DFT results

1. amorphous InGaO_x (In/Ga = 2/1), O atom (bonded to 3 In; 3.55 Å from the defect) at an O vacancy (charge +2; the missing O was bonded to 3 In and 1 Ga; nearest metals In at 2.3 Å, Ga at 2.4 Å, In at 2.5 Å, In at 3.2 Å and Ga at 3.5 Å): r2SCAN (remark: not checked against measurements; a learned potential made the glass; without the cell's charged background, about 0.2 eV higher per unit of positive charge; with the core hole its sign may differ) initial-state O 1s binding-energy shift (relative to its element's mean in the defect-free film) -0.22 eV, initial-state O 1s binding-energy shift (relative to the same atom without the defect) 0.12 eV
2. theta-Al<sub>2</sub>O<sub>3</sub>, vacancy-mediated C diffusion on the O sublattice, path: the lowest for long-range travel along one line, charge -2: HSE06 (remark: a rival form or path lies close; not checked against measurements) lowest principal value of the saddle's elastic dipole less the ground state's orientation average (positive if it expands the crystal) -16.1 eV, middle principal value of the saddle's elastic dipole less the ground state's orientation average (positive if it expands the crystal) -3.4 eV, highest principal value of the saddle's elastic dipole less the ground state's orientation average (positive if it expands the crystal) 13.4 eV
3. a bilayer of GaSe-type Ga2SSe (S-Ga-Ga-Se from the bottom) on GaS in AbbA CbbC stacking, sites lettered from the bottom, anions in capitals, strained to a common lattice: LDA (remark: not checked against measurements) energy relative to AbbA BaaB stacking 0.92 meV per unit cell, interlayer spacing between the facing atomic planes 2.965 Å, electrostatic potential step (vacuum above minus below) 209.5 mV, interlayer shear mode of rigid layers 17.0 cm-1, interlayer breathing mode of rigid layers 26.6 cm-1
4. diamond-cubic Ge in Fd-3m, S on Ge's site next to a vacancy of Ge, at the measured lattice, charge +1, spin 1/2, about Cs symmetry, nucleus: Ge with 4 Ge at 2.44 to 2.48 Å, 2.48 Å from the atom with the most spin, mean of 2 alike: PBEsol on HSE06 geometries (remark: probably depends on the cell's size; sensitive to the k-mesh; rough, as it's sensitive to the k-mesh; the isotropic part lacks core polarization) isotropic ⁷³Ge hyperfine coupling a -8.40 MHz, axial ⁷³Ge hyperfine coupling b (A∥ = a + 2b) -1.86 MHz